Calculated properties

| Compound | Symmetry | Functional | Remark | Electron effective mass [m_e] |
|---|---|---|---|---|
| AuHfIn | F-43m, No. 216 | r2SCAN | - | 0.36 |
| Br5CaClMgTl2 | P1, No. 1 | PBEsol | doubtful | 0.66 |
| Cs3AgO | P63/mmc | r2SCAN+D4 | - | 0.67 |
| Cd3S2Te2Zn | Pmm2, No. 25 | vdW-DF-cx | - | 0.08 |
| Cs2PbZn2Se3S | Cm | PBEsol | - | 0.46 |
| Al4GaN2P3 | I-4m2, No. 119 | r2SCAN | doubtful: the gap is so narrow that the bands may be inverted | 0.15 |
| NaIn3P2Te2 | P-4m2 | r2SCAN | - | 0.12 |
| Mg2PbSe4 | I-42m, No. 121 | PBEsol | doubtful | 0.13 |
| Mg2CdZn2Te5 | R3m | MS0 | - | 0.13 |
| AgGaSTe | I212121 | r2SCAN-L | - | 0.13 |
| GaLiSSe | I212121, No. 24 | r2SCAN | - | 0.32 |
| LiNbF6 | C2/m | TASK | doubtful | 8.88 |
| HgMg2Se4Zn | P3m1, No. 156 | PBEsol | - | 0.09 |
| Al2InN5Sc2 | C2/m, No. 12 | PBEsol | - | 0.55 |
| Ba4Po3S | Pm-3m, No. 221 | PBEsol+SOC | - | 0.31 |
| AsSYZn | R-3m, No. 166 | HSE06+D3(BJ) | - | 0.16 |
| CaH2CdO2Cl2 | P3m1 | LDA | - | 0.43 |
| AlGaIn2S4 | C2, No. 5 | r2SCAN | - | 0.25 |
| Ba2SrY4O9 | R3 | PBEsol | - | 0.44 |
| BrK2O6Y | Fm-3m, No. 225 | SCAN+rVV10 | - | 0.56 |
| Mg5S4Se | C2/m, No. 12 | HSE06 | doubtful | 0.32 |
| Ag2ZnSiO4 | I-4 | HSEsol | - | 0.35 |
| Ag2BGaS3Se | P1, No. 1 | r2SCAN+D3(BJ) | - | 0.21 |
| Cl6MgRbSb | P312, No. 149 | TASK | doubtful | 2.81 |